Simulation summary

formula, system, method, remark, result
H interstitial in amorphous In-Zn-O (In:Zn = 2:1), "168-atom supercell, sample 1, E_F at the CBM, referenced to ½H2", HSE06 hybrid DFT, "a learned potential made the glass; the activation energy is too high, to judge by measurements", "formation energy of the most stable site plus percolation barrier for migration, charge +1 -0.16 eV"
amorphous In-Zn oxide (In:Zn = 1:2), "O atom (neighbours Zn at 1.97 Å (which has 4 O), Zn at 2.07 Å (5 O), In at 2.08 Å (5 O), In at 2.29 Å (5 O); 2.93 Å from the defect) at an O vacancy (charge 0; the missing O was bonded to 1 In and 3 Zn; nearest metals Zn at 1.7 Å, Zn at 1.8 Å, In at 2.2 Å, Zn at 2.7 Å and In at 3.0 Å)", r2SCAN with half a core hole, such values missed their lab check; a learned potential made the glass; it may ionize in a larger cell; includes a lasting rearrangement of the glass, shift in the O K-edge absorption threshold with respect to the same atom without the defect -0.27 eV; O K-edge XAS centroid shift vs. the same atom in the defect-free structure 0.12 eV
HfO2 on Si(001) with a nitrided SiO2 interfacial layer, "Si dangling bond (backed by two Si and one O) with added F (charge 0; 0.2 Å into the amorphous SiO2 from the Si/SiO2 interface at the channel's lower face; nearest its centre are F at 0.8 Å, Si at 0.8 Å and O at 2.0 Å) in a stack", PBEsol on HSE06 geometries, atoms' shifts narrowly missed their lab check; one small model of the interface, "Si 2p ΔBE due to the defect (initial state, single atom, r = 0.8 Å from the defect centre) 0.63 eV; O 1s ΔBE due to the defect (initial state, single atom, r = 2.0 Å from the defect centre) 0.12 eV; defect-induced initial-state Si 2p binding-energy shift averaged over 2 atoms 2.7 Å from the defect center 0.00 eV; Si 2p ΔBE due to the defect (initial state, single atom, r = 3.6 Å from the defect centre) 0.06 eV; O 1s ΔBE due to the defect (initial state, single atom, r = 3.6 Å from the defect centre) -0.08 eV; O 1s ΔBE due to the defect (initial state, single atom, r = 3.8 Å from the defect centre) 0.00 eV"
hydroxylated m-HfO2(001) at a bridging OH coverage of 7.6 nm⁻², "surface Hf atom (bonded to 6 O, and to O of the adsorbate; 1.1 Å below the adsorbate-free surface's top heavy atom) beside intact adsorbed RuO4, surface concentration Γ = 0.95 nm⁻²", r2SCAN ΔSCF on r2SCAN+rVV10 geometries, "its lab check passed, but had no case like this; its calibration, in a metal, may not carry over; less sure for a transition metal in a compound", "Hf 4f7/2 core ionization energy (relative to the vacuum level of the surface with no adsorbate, calibrated using one experimental peak) 21.51 eV"
NH3 adsorbed on Mo(110) precovered with 1.1 PhMe per nm², 1.75 nm² cell, rev-vdW-DF2, this method missed its lab check on clean surfaces, E_ad (negative = bound) -0.94 eV
amorphous gallium-zinc oxide (1:1 Ga:Zn), "O atom (bonded to 1 Ga and 3 Zn; 3.26 Å from the defect) at interstitial H (charge -1; as H on metal; nearest metals Zn at 1.7 Å, Zn at 1.7 Å, Ga at 2.6 Å, Ga at 3.0 Å and Zn at 3.4 Å)", HSE06 on r2SCAN geometries, "such values missed their lab check; a learned potential made the glass; the structure isn't a minimum in HSE06; usually not the lowest form at this charge; the sign means little, as η is near 1", nuclear quadrupole coupling constant C_Q of ¹⁷O 3.08 MHz
"substitutional Se on the site of a threefold N with three Ga neighbours, near an interface of SiO2 on polar GaN", "d = 1.1 Å into GaN, interface 2: N-polar GaN(000-1)/SiO2", r2SCAN meta-GGA, one site in one model; not checked against measurements, passivation reaction energy (negative if exothermic) exchanging atoms with trigonal Se and N2 molecules (Fermi level at mid-gap of GaN) -0.52 eV
4H-silicon carbide, "N(i)–Ti(Si) pair, 4H polytype, charge -1, on the Si site with 4 C at 1.88 to 1.89 Å and the C site with 4 Si at 1.88 to 1.90 Å, atom: Ti with 1 N at 1.83 Å and 4 C at 2.03 to 2.10 Å, part of the defect", r2SCAN ΔSCF, "such values missed their lab check, which had only other elements", Ti 2p XPS chemical shift vs. Ti on the Si site (q = 0) -1.40 eV; initial-state Ti 2p binding-energy shift with respect to the Ti_Si defect with charge 0 -1.39 eV; final-state component of the Ti 2p CLS (vs. Ti_Si with q = 0) -0.01 eV